First-principles data

optB86b-vdW gives Be1 Te1 (space group P-3m1) a calculated minimum direct band gap of 2.572 eV. Experimentally, Be1 Te1 (F-43m) has a smallest direct gap of 4.1 eV (298 K).
vdW-DF-C09 gives Br1 F1 I1 Sc1 (space group R3m) a bulk elastic modulus of 42 GPa.
HSEsol predicts that Ag1 Cu8 (space group I4/mmm) (biaxial ε∥ = +0.8%, (001) plane) has a volume per atom of 12.2 Å³/atom.
r2SCAN predicts that Bi2 Mg2 Na1 Rb1 (space group P4mm) has a direction-averaged lattice contribution to the thermal conductivity at 300 K of 1.378 W/m-K, a phonon thermal conductivity κph in the plane normal to c at 300 K of 1.886 W/m-K, a lattice thermal conductivity κL along c at 300 K of 0.363 W/m-K and an orientation-averaged phonon thermal conductivity at 300 K for isotopically pure material of 1.391 W/m-K.
PET-OMAD-S (machine-learned potential) predicts that AgAu2TeSe3I (space group Cm) (-1.5% uniaxial strain along [001]) has a softest optical mode frequency at q = 0 (negative if unstable) of 13.36 cm-1.
optB88-vdW gives Co1 Ni1 Si2 (space group P2_1) (with the lattice vectors of IrCoSi2) an electronic density of states near the Fermi level (within about 0.2 eV) of 0.467 states/eV per atom.
vdW-DF-C09 predicts that Ag1 Au4 Zr1 (space group F-43m) has an electronic density of states near the Fermi level (within about 0.2 eV) of 0.601 states/eV per atom.
HSE06 predicts that BSi2P (space group I-42d) (at 4 GPa) has a calculated Eg of 0.88 eV.